DFT results

Mg2Ti2Ir2InAl (P-4m2), -1% biaxial strain in the (001) plane
functional: evGW0@r2SCAN
calculated smallest valence-to-conduction band gap at the same k-point: 1.329 eV
median photon energy of the optical transitions: 2.971 eV

rorisite (CaFCl) (P4/nmm), under biaxial strain of +2.4% in the (001) plane, other dimensions fixed
functional: GW (G0W0@LDA)
calculated smallest valence-to-conduction band gap at the same k-point: 8.611 eV

ZnTe (P6$_4$22), ε$_{biax}$ = -3% in the (10-10) plane
functional: AM05
calculated smallest valence-to-conduction band gap at the same k-point: 0.362 eV
experiment: unstrained ZnTe (zincblende, F-43m): band gap 2.3 eV

Be$_2$HgZn$_2$Se$_5$ (R3m), uniaxially strained by +1.5% along [11-20], zero transverse strain
functional: HSE06
calculated smallest valence-to-conduction band gap at the same k-point: 1.533 eV

Na$_2$ZnBr$_2$I$_2$ (P1), same cell size and shape as Ag$_2$ZnBr$_2$I$_2$
functional: RS-DDH
calculated smallest valence-to-conduction band gap at the same k-point: 5.307 eV

H$_4$SnNCl$_3$ (R3)
functional: HSE06
calculated smallest valence-to-conduction band gap at the same k-point: 3.636 eV
reciprocal of the direction-averaged inverse hole effective mass: 0.469 m_e

Rb$_2$TiWN$_4$ (I-4), same cell size and shape as K$_2$TiWN$_4$
functional: PBEsol0+SOC
calculated smallest valence-to-conduction band gap at the same k-point: 3.753 eV
C$_{11}$: 157.5 GPa
C$_{12}$: 56.73 GPa
C$_{13}$: 66.07 GPa
C$_{33}$: 101.4 GPa
C$_{44}$: -72.88 GPa

ordered ZnSe$_{0.2}$Te$_{0.8}$ (Cm), uniaxially strained by +3% along [001], zero transverse strain
functional: LDA
calculated smallest valence-to-conduction band gap at the same k-point: 0.685 eV

ordered Ge$_{1.5}$Si$_{1.5}$N$_4$ (R3), ε$_{biax}$ = -1.5% in the (0001) plane
functional: HSE06
calculated smallest valence-to-conduction band gap at the same k-point: 4.970 eV

Cs2TlAs (Amm2)
functional: CAM-B3LYP
calculated smallest valence-to-conduction band gap at the same k-point: 2.885 eV

AuAgCl$_6$ (P312), P = 0.5 GPa
functional: HSE06
calculated smallest valence-to-conduction band gap at the same k-point: 1.302 eV

stannite-type Cu₂HgSnTe₄, +3% equibiaxial strain in (100)
functional: HSE06
calculated smallest valence-to-conduction band gap at the same k-point: 0.172 eV